First-principles data

When a Ta dopant on a Zr site (Ta_Zr) in MgZrF6 [Fm-3m, #225] (1 in every 4 substituted) is calculated with r2SCAN meta-GGA, the net spin magnetic moment per cell is 1 μB. When Y2Pt2Bi [P4/mbm, #127] is calculated with AM05 (remark: doubtful: it includes the strain energy of another functional's geometry), the formation enthalpy is -1.06 eV atom⁻¹. When the (001) face of ZrTa8Nb2 [C2/m, #12] (t_film = 14.3 Å) is calculated with DFT (PBEsol), the surface formation energy is 2.76 J/m^2. We ran r²SCAN+rVV10 on a P dopant on an O site (P_O) (3-fold site) in NaLa2C3O9F [P-6m2, #187] (1 in every 27 substituted) and found that its net spin magnetic moment per cell is 1 μB and its maximum atom-resolved spin moment is 0.236 μB. We ran DFT (PBEsol) on La6Ni2In2SbS13 [P3] (remark: not the ground state) and found that its maximum atom-resolved spin moment is 1.116 μB. When a neutral vacant Zn site (Va_Zn) (site 3 of 6) in Zn6SSe2Te3 [Pm, #6] (24 atoms per supercell, pure elements as reference) is calculated with DFT (PBEsol), the E_f is 2.23 eV. When the (11-20) face of CaAlSiH [P3m1, #156] (t_film = 4.1 Å) is calculated with TASK, the VBM depth below vacuum is 3.86 eV. We ran r2SCAN meta-GGA on the (100) surface of Ni5Ge [C2/m] (3.7 Å film) and found that its E_vac − EF is 4.07 eV. We ran DFT (PBEsol) on In3AsSb2 [Cm, #8] and found that its mean density of states in a window of roughly ±0.4 eV centred on EF is 0.374 states/eV per atom. When the (100) face of Zr4PtZn [C2/m, #12] (t_film = 10.9 Å) is calculated with r2SCAN meta-GGA, the mean density of states in a window of roughly ±0.2 eV centred on EF is 1.090 states/eV per atom. When CaIr2In7 [I4/mmm, #139] is calculated with optB88-vdW, the mean density of states in a window of roughly ±0.4 eV centred on EF is 0.506 states/eV per atom. We ran r2SCAN meta-GGA on a neutral Zr-on-vanadium antisite defect (Zr_V) in ZrVO4F [C2/m, #12] (28 atoms/cell) and found that its net spin magnetic moment per cell is 1 μB and its maximum atom-resolved spin moment is 0.411 μB.